[MACE-MPA-0 (machine-learned potential)] Al₂Ru₃Mo in Cmmm: bulk modulus = 258 GPa
[GGA-PBEsol] Fe2Pt4Ni3 in C2/m: bulk modulus = 242 GPa
[r²SCAN] CaPd3Al2 in P6/mmm: bulk modulus = 116 GPa
[HSE] Pb₅Sn₃Cu₄ in P4̄3m: bulk modulus = 55 GPa